{"compound": "Na2TeO3", "space_group": "P21/c, No. 14", "method": "r²SCAN", "electric field gradient (EFG) Vzz at tellurium nuclei [×10²¹ V/m²]": -44.7, "EFG asymmetry parameter η at the Te site": 0.04}
{"compound": "KMgRhF6", "space_group": "Imma", "method": "r²SCAN", "electric field gradient (EFG) Vzz at potassium nuclei [×10²¹ V/m²]": 0.76, "EFG asymmetry parameter η at the K site": 0.89, "unsigned quadrupole coupling constant (QCC) of K [MHz]": 1.11, "highest K NQR frequency [MHz]": 0.622, "electric field gradient (EFG) Vzz at magnesium nuclei [×10²¹ V/m²]": -1.86, "EFG asymmetry parameter η at the Mg site": 0.02}
{"compound": "Ca2GaSn2", "space_group": "P4/mbm, No. 127", "method": "r²SCAN", "electric field gradient (EFG) Vzz at calcium nuclei [×10²¹ V/m²]": 1.50, "EFG asymmetry parameter η at the Ca site": 0.54, "unsigned quadrupole coupling constant (QCC) of Ca [MHz]": 1.48, "highest Ca NQR frequency [MHz]": 0.308, "electric field gradient (EFG) Vzz at gallium nuclei [×10²¹ V/m²]": -0.98, "EFG asymmetry parameter η at the Ga site": 0.00}
{"compound": "ZrGe3", "space_group": "Cmcm", "method": "r²SCAN", "electric field gradient (EFG) Vzz at zirconium nuclei [×10²¹ V/m²]": -1.26, "EFG asymmetry parameter η at the Zr site": 0.02, "unsigned quadrupole coupling constant (QCC) of Zr [MHz]": 5.38, "highest Zr NQR frequency [MHz]": 1.61}